DFT results

## cubic LiCl (100)/monoclinic ZnAs2 (100)
r2SCAN+rVV10 results
work of separation: 0.237 J/m²
shortest distance across: 2.66 Å
interface dipole: -0.627 eV

## ZrSe2/PdS2 bilayer
r2SCAN+rVV10 with HSE06 band edges results
electron barrier from the lower sheet into the upper: -0.875 eV

## GeS monolayer supported on HfN (100)
r2SCAN+rVV10 with HSE06 band edges results
remark: the sheet didn't stay whole; this method failed a lab check: a barrier's change between two contacts, against spectra
electron barrier: 0.607 eV
hole barrier: 1.79 eV

## Fddd InOF(101) on Pnma SrH2(011)
r2SCAN+rVV10 with HSE06 band edges results
valence offset (film less substrate): -1.46 eV
conduction offset (film less substrate): -2.53 eV